Computed values

With HSE06, we obtain for MgPb2ZnS4 (space group I-4) a conduction-band effective mass of 0.48 m_0.

With WC, we obtain for Ag2BiGaS4 (space group I-42m, no. 121) a conduction-band effective mass of 0.62 m_0.

Calculations on Mg2BeCd2HgS6 (space group Pm, no. 6) with LDA yield a conduction-band effective mass of 0.18 m_0.

Calculations on GeF4 (space group C2/c, no. 15) (+3% biaxial strain in the (010) plane) with r2SCAN+D3(BJ) yield a conduction-band effective mass of 0.73 m_0.

With HSE06, we obtain for Ca3GeO5 (space group P-43m, no. 215) (-1.5% biaxial strain in the (001) plane) a conduction-band effective mass of 0.42 m_0.

Calculations on C7H8Se (space group P21) with N12 (remark: doubtful) yield a conduction-band effective mass of 1.73 m_0.

With r2SCAN, we obtain for ordered Hf0.75Zr0.25O2 (space group P-4m2, no. 115) a conduction-band effective mass of 1.07 m_0.

With r2SCAN+D3(BJ)+SOC, we obtain for C16H16N2S4 (space group P-1) (remark: doubtful) a conduction-band effective mass of 3.94 m_0.